{"formula": "hydroxylated α-Al2O3(0001), with 15.3 bridging OH per nm²", "case": "band of the Al-O stretch of OH bonded to two Al (mixed with the symmetric Mo-F stretch of F bonded to Mo; 3 modes per cell) at the reacting site after the step O-H* + MoF6 → O-MoF5* + HF, 1.4 nm² cell", "xc": "r²SCAN+rVV10", "remark": "such values missed their lab check in r2SCAN+rVV10; the product may have lower forms; less sure, as it couples to atoms that were held", "harmonic wavenumber (intensity-weighted mean) [cm-1]": 696}
{"formula": "zinc-blende GaAs", "sg": "F-43m", "case": "Ga on As's site next to a vacancy of As, net spin 0 μB at charge +1 and 1 μB at charge 0, in a metastable form at charge 0", "xc": "HISS", "remark": "this method missed its lab check", "transition level above valence band (+1/0) [eV]": 0.71, "transition level below conduction band (+1/0) [eV]": 1.01}
{"formula": "alpha-quartz SiO₂", "sg": "P3₂21", "case": "aluminum–carbon complex (Al_{Si}–C_{Si}), net spin 1 μB at charge 0 and 0 μB at charge -1", "xc": "DD-r²SCAN", "remark": "such values missed their lab check", "relaxation energy (charge 0, from the geometry of charge -1) [eV]": 2.22, "relaxation energy (charge -1, from the geometry of charge 0) [eV]": 2.67}
{"formula": "self-trapped holes (a peroxide at charge +2) in amorphous In-Ga oxide (In:Ga = 1:5)", "case": "on atoms within a few Å of an O site at the top of the valence band, originally bonded to Ga at 1.77 Å, Ga at 1.78 Å", "xc": "DD-PBE0", "remark": "a learned potential made the glass; not checked against measurements, and a related check on crystals missed; one site in one model", "transition level below conduction band (+2/0) [eV]": 2.53, "transition level above valence band (+2/0) [eV]": 1.77}